Compound; System; Functional; Remark; Gibbs energy of the first transition state relative to the separated reactants (Si-O forms and H transfer, 25 °C) [kJ/mol]
reaction SiF₃-Si(SiH₃)₃ + OH⁻ (Si-Si cleavage, aqueous, Si cluster model); associative pathway, 3 additional explicit waters, etchant concentration 1 mol/L; PBE0-D3(BJ)/SMD//B3LYP-D4; "this method missed its lab check; no saddle was found, so a constrained structure stands in for it; in ωB97M-V/SMD it lies below a neighboring minimum, so is no barrier from that side"; 38.8